DFT results

compound  space group  functional  remark  formation energy per atom [eV per atom]
HfZr₂Ni₄Ge₂Si₂  No. 71  r2SCAN meta-GGA  -  -0.83
Sc₂OsAg  No. 123  RPA@PBEsol  doubtful: it includes the strain energy of another functional's geometry  -0.41